Task: estimate the LAK result for orthorhombic Mn2FeNi3 (#47).
Answer: near-Fermi-level density of states (DOS, window half-width ≈ 0.2 eV) 0.466 states/eV per atom, spin polarisation in the vicinity of the Fermi level -50.06 % and maximum local spin moment 3.671 μB

Task: estimate the PET-OMat-S (machine-learned potential) result for Ta3Si5 (P4/mmm) (at 10 GPa).
Answer: volume 14.4 Å^3/atom

Q: What does revPBE+D3(BJ) give for trigonal tellurium (#154)?
A: The incompressibility is 41 GPa.
Experimentally, it has a bulk modulus of 23.02 GPa (hexagonal).

Task: estimate the DFT-PBE result for wurtzite cadmium selenide.
Answer: calculated smallest direct gap 0.534 eV
Experimentally, CdSe (P63mc) has a band gap of 1.7 eV (bulk).

Q: What does DFT-r2SCAN give for YAlS3 (R-3c) (at 2.5 GPa)?
A: The volume is 18.9 Å^3/atom.

Q: What does DFT-r2SCAN give for LiNbO3-type manganese titanate (at 2.5 gigapascals)?
A: The calculated bandgap is 1.08 eV.

Task: estimate the DFT-HSE06 result for monoclinic GST (#8) (uniaxial strain ε = +3% along [001]) (remark: doubtful: the k-points may have missed a band edge, or a crossing of bands).
Answer: calculated bandgap 0.22 eV
In experiments on unstrained Ge2Sb2Te5 (hexagonal, P-3m1), the optical gap is 0.5 eV.

Task: estimate the r2SCAN+rVV10 result for hexagonal Al2NP (#187).
Answer: reciprocal of the direction-averaged inverse hole effective mass 1.306 m_e